First-principles data

| formula | space group | theory | enthalpy of formation [eV atom⁻¹] | lab value |
|---|---|---|---|---|
| CaAu3Al2 | Pnma, orthorhombic | r2SCAN | -0.66 | - |
| Na2AlOsO6 | Fm-3m, cubic | r2SCAN | -1.90 | - |
| LaRhPdSbAs | P4/nmm, tetragonal | r2SCAN | -0.99 | - |
| YPtAl3 | P21/m | r2SCAN | -0.87 | - |
| Y7Pd2Te2 | Imm2, orthorhombic | r2SCAN | -0.94 | - |
| Ti4MnFe | P4/mmm | r2SCAN | -0.08 | - |
| Ac2NiSnO6 | P21/c, monoclinic | r²SCAN+U | -2.78 | - |
| Cs3CeSc2S6 | C2/m, monoclinic | r²SCAN+rVV10 | -2.03 | - |
| Rb4AgCu3F12 | I4/mmm, tetragonal | r2SCAN | -2.31 | - |
| LaNiAl5 | P4/mmm, tetragonal | r2SCAN | -0.38 | - |
| KTlIrF6 | P-31c, trigonal | r2SCAN | -2.12 | - |
| Ag3IrI2Cl6 | C2/m, monoclinic | r²SCAN+rVV10 | -0.56 | - |
| TlAuPuTe3 | Cmcm, orthorhombic | r²SCAN+rVV10 | -0.71 | - |
| Ac2AuAs2O | C2/m | r2SCAN | -1.90 | - |
| K2BaZn3F12 | R-3m | r2SCAN | -2.70 | - |
| La5Ga2Ge | I4/mcm, tetragonal | r2SCAN | -0.64 | - |
| La6In2O | Fm-3m, cubic | r2SCAN | -0.97 | - |
| BaCuPuS3 | Cmcm, orthorhombic | r2SCAN | -1.86 | - |
| Na3Hg2 | P42/mnm, tetragonal | r2SCAN | -0.18 | formation enthalpy = -21.9 kcal/mol (298 K) |
| Sc4Co5Al | P4/mmm | r2SCAN | -0.31 | - |
| Hf2GaAl | Amm2 | r2SCAN | -0.51 | - |
| Ca3Cu2Zn2As4 | P-3m1, trigonal | r2SCAN | -0.89 | - |
| BaPbMgTe3 | P21/m, monoclinic | r²SCAN+rVV10 | -1.16 | - |
| Ni2Au8Zn | C2/m | r2SCAN | 0.01 | - |